Calculated properties

According to PBEsol ΔSCF on r²SCAN+rVV10 geometries, a surface Ge atom (bonded to 4 Ge, and to Al of the adsorbate; 1.9 Å below the adsorbate-free surface's top heavy atom) beside the adsorbed product of the step AlMe2* → AlMe* + Me* (earlier: AlMe3 monomer dissociates at its bond to Me) on Ge(100)-p(2×2) (clean, buckled dimers) (surface coverage 0.78 nm⁻²) (remark: its lab check passed, but had no case like this; a 3p hole stands in for the 3d one; the product may have lower forms) has a Ge 3d5/2 binding energy (referenced to the vacuum level of the adsorbate-free surface, calibrated to one measured line) of 33.56 eV and a Ge 3d5/2 binding energy shift relative to the substrate peak of -0.26 eV.
According to PBEsol ΔSCF on r²SCAN+rVV10 geometries, a surface Ge atom (bonded to H and 2 Si, and to C of the adsorbate; 1.4 Å below the adsorbate-free surface's top heavy atom) beside reacted C2H4 (inserted into a surface Ge-Si bond) on Si0.5Ge0.5(100), with OH on each dimer's Si and H on its Ge, on alternate sides of the row (coverage 0.82 per nm²) (remark: one random arrangement of the alloy; a 3p hole stands in for the 3d one; other products may be lower) has a Ge 3d5/2 binding energy (referenced to the vacuum level of the adsorbate-free surface, calibrated to one measured line) of 33.76 eV and a Ge 3d5/2 binding energy shift relative to the substrate peak of 0.39 eV.